Calculated properties

| Compound | Case | Functional | Remark | Result |
|---|---|---|---|---|
| the reaction Al(hfac)I2* → AlI2* + hfac* on Al/Cu-terminated θ-CuAl2(101) | hfac: hexafluoroacetylacetonate | optB88-vdW//rev-vdW-DF2 | this method puts whole depositions too far uphill; the surface itself rearranges | reaction energy E_rxn, non-interacting separate adsorbates 0.31 eV |
| CH₃CH₂I* → CH₃CHI* + H* on Ru(0001) at an hfac precoverage of 1.3 nm⁻² | 1.59 nm² cell, hfac: hexafluoroacetylacetonate | optB88-vdW//rev-vdW-DF2 | not checked against measurements | reaction energy E_rxn, non-interacting separate adsorbates -0.11 eV |
| (0001)-oriented β-Si₃N₄ covered by NH₂ and NH species at respective areal densities of 6.0 and 6.0 per nm² | etch step (*N)2(*NH)ZrF + HCl(g) → (*N)2ZrClF···*NH2 (HCl adding across the Zr-N back bond (to *NH); Zr in place of the reacting Si atom; the site also has a dative bond to *NH), simulation cell of 1.50 nm² | r2SCAN+rVV10 | not checked against measurements | product energy relative to the separated reactants -1.61 eV |
| the reaction CH3CHCH* → CH3CCH* + H* on Al/Cu-terminated η2-CuAl(001) (axes b < c < a) | - | r2SCAN+rVV10//rev-vdW-DF2 | not checked against measurements | reaction energy E_rxn, non-interacting separate adsorbates 0.33 eV |
| CH₃CCHCCH₃* → CH₃CCHCCH₂* + H* on Co/Si-terminated CoSi₂(110) | - | optB88-vdW//rev-vdW-DF2 | not checked against measurements | reaction energy E_rxn, non-interacting separate adsorbates 0.39 eV |
| hydroxylated monoclinic HfO₂(1̄11), with 2.3 terminal OH and 2.3 bridging OH per nm² | reaction O-H* + O-SiH3* → (O)2SiH2* + H2 (later ligand exchange; following O-H* + SiH3(NiPr2) → O-SiH3* + HNiPr2; the grafted Si is bonded to two O of the surface), in-plane supercell area of 1.31 nm² | rev-vdW-DF2//r2SCAN+rVV10 | not checked against measurements | reaction energy ΔE with the products at infinite separation -0.12 eV; energy of reaction to the separated products at the best site found -0.55 eV; ΔE_r to the adsorbed state, before desorption 0.06 eV |
| the reaction AlF3* → AlF2* + F* on Al-terminated NiAl(100) | - | optB88-vdW//rev-vdW-DF2 | this method puts whole depositions too far uphill | reaction energy E_rxn, non-interacting separate adsorbates 0.13 eV |
| SiH₄* + F* → SiH₃* + HF* on Si/Ti-terminated C54-type TiSi₂(131) (a < b < c setting) | - | r2SCAN+rVV10//rev-vdW-DF2 | not checked against measurements | reaction energy E_rxn, non-interacting separate adsorbates 0.77 eV |